Calculated properties

Formula  Space group  Case  Theory  Remark  Result
GaInZnO4  R3m  Sc_In center  DD-RSH-CAM  a further charge may be stable  single stable charge state of the dopant 0.00 e
NH2/H-terminated Si(100)-(2×1) (one of each per dimer, all NH2 on the same side of the dimer row)  -  O atom (in O2Ru; bonded to Ru, and to Si of the surface) of reacted RuO4 (split into ORu (on Si) and 3 × O (on Si)), surface coverage 0.85 nm⁻²  PBEsol ΔSCF on r2SCAN+rVV10 geometries  not checked against measurements; other products may be lower  O 1s BE shift (reference: O attached to Ru in RuO4 vapor) -5.61 eV
reaction Ti(N(CH3)2)3Cp(NH)* → Ti(N(CH3)2)3(Cp)* + NH* on N/Ti-terminated TiN(100)  -  -  optB88-vdW//rev-vdW-DF2  the same calculation in rev-vdW-DF2 missed its lab check; a much lower path may exist  reaction barrier measured from the adsorbed reactant 1.91 eV
Nb_1 on Mo(211)  -  -  RPBE  the same calculation in r2SCAN+rVV10 missed its lab check on barriers  Ed (hopping, easiest direction) 0.493 eV; Ea for hopping along the second-fastest diffusion direction 2.286 eV; exchange-mechanism migration barrier of the adatom at the surface 1.153 eV
Mg substituting for Sc at the Σ5 (310)[001] symmetric tilt grain boundary in L12 Al3Sc  -  1.89 solute atoms/nm²  r2SCAN + Landauer transport  this method missed its lab check on pure metals' clean boundaries; may not be converged  increase in resistance-area product over the clean boundary -0.060 fΩ m²; specific resistance (resistance × area) 1.73 fΩ m²; average reflection probability R 50.0 %; ballistic Landauer conductance per unit area 0.2890 ×10¹⁵ S/m²
monoclinic ZrO2  P2_1/c  Ti_Zr-F_O associate, charge -1, spin 1, on the O site with 3 Zr at a mean 2.09 Å, about C1 symmetry, nucleus: O with 3 Zr at 2.11 to 2.22 Å and 1 Ti at 2.18 Å, 2.18 Å from the atom with the most spin  DD-PBE0 on HSE06 geometries  -  isotropic part of the ¹⁷O hyperfine tensor 1.62 MHz; anisotropic ¹⁷O hyperfine coupling constant b (A∥ = a + 2b) -1.57 MHz; ¹⁷O quadrupole coupling constant 0.40 MHz; integrated spin magnetization in the atom's Voronoi volume 0.046 electrons
a single Ni adatom at an A step (with a square microfacet) of Au(111)  -  -  transition-state theory on RPBE with r2SCAN+rVV10's prefactor  the same calculation in r2SCAN+rVV10 missed its lab check on barriers; the prefactor is assumed, and may be tenfold off; only a scale, as the barrier is under 3 kT  step-edge exchange rate per path for adatom descent at 25 °C 4.5e+11 s⁻¹; step-edge exchange rate per path for adatom descent at 100 °C 5.9e+11 s⁻¹; step-edge exchange rate per path for adatom descent at 250 °C 8.1e+11 s⁻¹; step-edge exchange rate per path for adatom descent at 400 °C 9.6e+11 s⁻¹
indium zinc oxide (amorphous, 5 In per 1 Zn)  -  O atom (bonded to 3 In and 1 Zn; 3.09 Å from the defect) at interstitial H (charge -1; as a hydroxyl; nearest metals Zn at 2.5 Å, In at 2.7 Å, In at 2.9 Å, In at 2.9 Å and In at 3.1 Å)  r²SCAN  such values missed their lab check; a learned potential made the glass; it may ionize in a larger cell; metals trap two of the electrons, and in HSE06 such forms are almost never as stable as charge +1; includes a lasting rearrangement of the glass  ¹⁷O quadrupolar coupling constant C_Q -1.73 MHz; EFG asymmetry parameter η 0.15
pristine C54 TiSi2(001)  -  surface Ti atom (bonded to 8 Si, and to Cl of the adsorbate; 0.1 Å above the adsorbate-free surface's top heavy atom; one of 2 alike) beside reacted MoOCl4 (split into Cl2Mo (on Si and Ti), O (on Si and Ti) and 2 × Cl (on Ti)), surface coverage 0.64 nm⁻²  RPBE ΔSCF on r2SCAN+rVV10 geometries  its lab check passed, but had no case like this; the thin slab distorts; the surface is metastable, as it has a lower form; other products may be lower  Ti 2p3/2 BE shift from the substrate signal 0.82 eV
gaseous CoBr2  -  name: cobalt dibromide  binary-encounter-Bethe (BEB) theory on G0W0 levels//ωB97X-D3(BJ)  not checked against measurements  maximum total electron-impact ionization cross section 11.3 Å²; incident electron energy at maximum ionization cross section 68 eV
amorphous Ga-Zn oxide (Ga:Zn = 1:5)  -  Zn atom (bonded to 4 O; 2.55 Å from the defect) at interstitial H (charge -1; as a hydroxyl; nearest metals Zn at 2.4 Å, Zn at 2.5 Å, Zn at 2.5 Å, Zn at 2.6 Å and Ga at 2.8 Å)  HSE06 on r2SCAN geometries  such values missed their lab check; a learned potential made the glass; metals trap two of the electrons, and in HSE06 such forms are almost never as stable as charge +1; includes a lasting rearrangement of the glass  ⁶⁷Zn NMR quadrupolar coupling parameter C_Q 30.0 MHz
clean Rh(111) surface  -  F atom (in F4W; bonded to W; one of 4 alike) of the adsorbed product of the step WF5* → WF4* + F* (earlier: WF6 dissociates at its bond to F), surface coverage 1.01 nm⁻²  PBEsol ΔSCF on r2SCAN+rVV10 geometries  its lab check passed, but had no case like this; the product may have lower forms  F 1s binding energy (referenced to the Fermi level, calibrated to one measured line) 684.56 eV
reaction Hf(MeCp)N* + H* → HfN* + MeCpH* on Hf/N-terminated HfN(100)  -  MeCpH: 1-methylcyclopentadiene  rev-vdW-DF2  this method missed its lab check; close to its periodic image, so may depend on the cell's size; the path's real top is probably higher; only an estimate, as no saddle converged  barrier height from the separately adsorbed reactants 1.76 eV
monoclinic HfO2  -  S_O-S_O associate, charge state +2, at the O site coordinated by 3 Hf at 2.04–2.14 Å  r²SCAN  such values missed their lab check  initial-state ΔBE(O 1s) vs. defect-free crystal (single atom at r = 2.4 Å from defect center) 0.32 eV; initial-state ΔBE(O 1s) vs. defect-free crystal (single atom at r = 2.6 Å from defect center) 0.35 eV; initial-state ΔBE(O 1s) vs. defect-free crystal (single atom at r = 3.1 Å from defect center) 0.61 eV; initial-state O 1s ΔBE referenced to the defect-free host (1 atom, distance to defect center 3.2 Å, algebraic minimum over 2 nonequivalent sites at that distance) 0.36 eV; initial-state chemical shift of the oxygen 1s binding energy, referenced to the perfect lattice, for the atom with the higher value of 2 distinct kinds lying 3.2 Å from the centre of the defect 0.56 eV; initial-state ΔBE(O 1s) vs. defect-free crystal (single atom at r = 3.5 Å from defect center) 0.74 eV
amorphous In-Ga oxide (In:Ga = 1:2)  -  Ga atom (bonded to 4 O; 3.36 Å from the defect) at interstitial H (charge -1; as H on metal; nearest metals Ga at 1.5 Å, Ga at 2.5 Å, Ga at 3.0 Å, Ga at 3.1 Å and Ga at 3.3 Å)  r²SCAN  not checked against measurements; a learned potential made the glass; usually not the lowest form at this charge; without the cell's charged background, about 0.2 eV higher per unit of positive charge; with the core hole its sign may differ  ΔEB(Ga 1s, initial state) with respect to the pristine-film Ga average 0.19 eV; initial-state chemical shift of the Ga 1s XPS binding energy from the same atom's defect-free value 0.05 eV
4H-SiC  P6_3mc  Be_Si center, 4H polytype, charge -2, on the Si site with 4 C at 1.89 to 1.90 Å, atom: C with 3 Si at 1.83 to 1.84 Å and 1 Be at 1.90 Å, 1.9 Å from the defect  r²SCAN  -  net Bader charge on C in the ground state -2.75 e; Δq_Bader(C) relative to the pristine bulk -0.02 e